Calculated properties

Zr₃CNS (#164) by r2SCAN => EFG tensor eigenvalue Vzz for C 0.71 ×10²¹ V/m², C-site field-gradient asymmetry parameter 0.00, EFG tensor eigenvalue Vzz for N -0.45 ×10²¹ V/m², N-site field-gradient asymmetry parameter 0.00, absolute value of the nuclear quadrupole coupling constant of nitrogen 0.220 MHz, position of the highest-frequency peak in the nitrogen NQR spectrum 0.165 MHz
RuLi₄SiO₆ (#5) by r2SCAN => enthalpy of formation -2.17 eV per atom
TaBa₂O₃N (#63) by r2SCAN shifted to the HSE06 gap => n (E ∥ a, λ = 589 nm) 2.24, b-axis refractive index at 589 nm 2.36, index of refraction for c-polarized light (589 nm) 2.72
NiRbAsF₆ (#143) by r2SCAN+U => enthalpy of formation -2.36 eV per atom
Ga₁₁BiBa₂O₂₀ (#8) by r2SCAN => enthalpy of formation -2.19 eV per atom
TiCe₄O₄Se₄ (#12) by r2SCAN => dNN(Ti–O) 1.92 angstrom, dNN(Ce–O) 2.33 angstrom, dNN(Ti–Se) 2.68 angstrom, dNN(Ce–Se) 3.10 angstrom
Nb₆Ta (#139) by r2SCAN (remark: metallic, and in good metals electrons carry most of the heat) => ratio of bulk to shear moduli (K/G) 6.49, longitudinal acoustic velocity 4.72 km s⁻¹, transverse elastic wave velocity vt 1.69 km s⁻¹, average sound velocity 1.92 km s⁻¹, Debye characteristic temperature 218 K, κ_min 0.65 W/mK
C₁₆H₁₄Cl₂N₂O₂ (#2) by HSE06 => theoretical smallest direct band-gap energy Eg,dir 2.73 eV, theoretical band gap including spin-orbit coupling 2.64 eV